DFT results

## ZrCdN2 in R-3m
DFT-PBEsol results
B_0: 188 GPa

## ScHfN2 in P63/mmc
DFT-PBEsol results
B_0: 236 GPa

## AgBSe2 in C2/c
DFT-PBEsol results
B_0: 24 GPa

## SnSrS2 in R-3m
DFT-PBEsol results
B_0: 57 GPa

## CuIrAg in P4/nmm
PET-OMat-S (machine-learned potential) results
B_0: 163 GPa

## Y3MgN in Pm-3m
DFT-PBEsol results
B_0: 77 GPa

## K2Na2Mg3ZnP4 in Fmm2
PET-MAD-S 1.6 (machine-learned potential) results
B_0: 32 GPa

## WMoO6 in R3m
AM05 results
B_0: 141 GPa

## NaBSiS4 in I-4
PET-OMAD-S (machine-learned potential) results
B_0: 43 GPa

## CdGePAs in I212121
DFT-PBEsol results
B_0: 67 GPa

## Cu2LaCaAs2 in P-3m1
SevenNet-0 (machine-learned potential) results
B_0: 71 GPa

## PbGa2MgN4 in I-42m
PET-OMAD-S+D3(BJ) (machine-learned potential) results
B_0: 148 GPa

## HfSc2In in P4/mmm
DFT-PBEsol results
B_0: 80 GPa

## Ca5As8 in C2/m
DFT-PBEsol results
B_0: 48 GPa

## Ni6Pt2Fe2CuMn in I4mm
DFT-PBEsol results
B_0: 212 GPa

## PtBa3N in Pm-3m
vdW-DF2 results
B_0: 35 GPa

## Al3Cu2AgZr2Sc in Amm2
DFT-PBEsol results
B_0: 120 GPa

## Sc3S in Cmcm
DFT-r2SCAN results
B_0: 75 GPa

## Al2CdZnBr8 in P1
HSE06+D3(BJ) results
B_0: 12 GPa

## PtCl3I in C2/m
PET-MAD-S 1.6+D3(BJ) (machine-learned potential) results
remark: doubtful
B_0: 29 GPa

## MgCaSF2 in P4mm
PET-MAD-S 1.6 (machine-learned potential) results
B_0: 72 GPa

## CdZn5STe3Se2 in Cm
Stillinger-Weber (force field) results
B_0: 72 GPa

## Sn3PbTeSe3 in Amm2
MACE-MPA-0 (machine-learned potential) results
B_0: 34 GPa

## SnHf3Se8 in P2
MACE-MPA-0 (machine-learned potential) results
B_0: 44 GPa

## Ba4N2HCl in R-3m
PBE0 results
B_0: 39 GPa

## HfRhPdSn in F-43m
HISS results
B_0: 187 GPa

## YRb2CsI6 in R3
PET-MAD-S 1.6+D3(BJ) (machine-learned potential) results
B_0: 10 GPa

## PdTiZr in P4/nmm
DFT-PBEsol results
B_0: 143 GPa

## HgMg3O4 in C2/m
DFT-PBEsol results
B_0: 144 GPa

## NiYSi in P4/nmm
DFT-HSE06 results
B_0: 103 GPa

## Hg2Mg2S3Te in Cmmm
PET-OMat-S (machine-learned potential) results
B_0: 61 GPa

## Cd4STe3 in I-42m
DFT-PBEsol results
B_0: 45 GPa